Computed values

crystal & case & theory & remark & result \\
\hline
isolated neutral Kr–Kr atom pair & lowest electronic state found, head-on collision, by centre-of-mass energy & scalar-relativistic MP2 & the same calculation in r2SCAN missed its lab check on noble gases' repulsion below 80 eV & classical turning point at 1000 eV 0.623 Å \\
3C-SiC (space group F-43m) with 0.926% of the C atoms replaced by P (4.5×10²⁰ cm⁻³) & periodic array of neutral dopants, at the undoped r2SCAN lattice, no spin-orbit coupling & TASK on r²SCAN geometries & not checked against measurements & impurity potential seen by electrons 0.00 eV from E_C at a crystal momentum transfer of 1.44 Å⁻¹ (rms matrix element × V_cell) 75 eV Å³ \\